Simulation summary

We ran r2SCAN+rVV10 on an orthorhombic Ca$_3$SiO(001)/cubic Ge(110) junction, lattice match 2 and found that its ideal work of separation (W$_{sep}$) is 1.83 J m-2, its minimum distance across the interface d$_{min}$ is 2.27 angstrom and its interfacial dipole shift is -2.35 eV.
We ran r2SCAN+rVV10 on a cubic CaS(100)/orthorhombic SrHfO$_3$(010) junction and found that its ideal work of separation (W$_{sep}$) is 1.78 J m-2, its minimum distance across the interface d$_{min}$ is 2.45 angstrom and its interfacial dipole shift is 0.577 eV.
We ran r2SCAN+rVV10 on a 4H SiC(10-10)/tetragonal CoF$_2$(110) junction and found that its ideal work of separation (W$_{sep}$) is 1.71 J m-2, its minimum distance across the interface d$_{min}$ is 1.65 angstrom and its interfacial dipole shift is -0.0633 eV.
We ran r2SCAN+rVV10 on a hexagonal Sc$_2$O$_2$S(0001)/cubic Be$_2$C(111) junction and found that its ideal work of separation (W$_{sep}$) is 0.531 J m-2, its minimum distance across the interface d$_{min}$ is 1.75 angstrom and its interfacial dipole shift is -0.438 eV.
When a cubic Na(110)/W(110) (Im-3m) junction is calculated with r2SCAN+rVV10, the ideal work of separation (W$_{sep}$) is 1.43 J m-2, the minimum distance across the interface d$_{min}$ is 3.00 angstrom and the work function difference (Na minus W) is -2.08 eV.
When an orthorhombic MgTi$_2$O$_5$(110)/rhombohedral MgTiO$_3$(01-12) junction is calculated with r2SCAN+rVV10, the ideal work of separation (W$_{sep}$) is 1.54 J m-2, the minimum distance across the interface d$_{min}$ is 1.86 angstrom and the interfacial dipole shift is -0.00522 eV.
When a cubic SrZrO$_3$(100)/hexagonal AgAlO$_2$(10-10) junction, lattice match 2 is calculated with r2SCAN+rVV10, the ideal work of separation (W$_{sep}$) is 0.953 J m-2, the minimum distance across the interface d$_{min}$ is 2.18 angstrom and the interfacial dipole shift is -0.285 eV.
When a rhombohedral Y$_2$C(10-14)/cubic CaF$_2$(110) junction is calculated with r2SCAN+rVV10 (remark: this method failed a lab check: work of separation), the ideal work of separation (W$_{sep}$) is 1.18 J m-2.
When P4/mbm Mo3B2(100) on C2/m MgV2O6(001) is calculated with r2SCAN+rVV10 (remark: this method failed a lab check: work of separation), the ideal work of separation (W$_{sep}$) is 1.91 J m-2.
We ran r2SCAN+rVV10 on a tetragonal Ba$_2$CaWO$_6$(101)/hexagonal WSe$_2$(0001) junction and found that its ideal work of separation (W$_{sep}$) is 0.407 J m-2, its minimum distance across the interface d$_{min}$ is 3.01 angstrom and its interfacial dipole shift is -0.755 eV.
We ran r2SCAN+rVV10 on a cubic SnF$_3$(100)/tetragonal Ca$_4$As$_2$O(001) junction and found that its ideal work of separation (W$_{sep}$) is 1.83 J m-2, its minimum distance across the interface d$_{min}$ is 2.19 angstrom and its interfacial dipole shift is 1.17 eV.
We ran r2SCAN+rVV10 on R-3m CaCN2(01-12) on P42/nmc HfO2(100), fit 2 and found that its ideal work of separation (W$_{sep}$) is 2.03 J m-2, its minimum distance across the interface d$_{min}$ is 2.24 angstrom and its interfacial dipole shift is -0.0750 eV.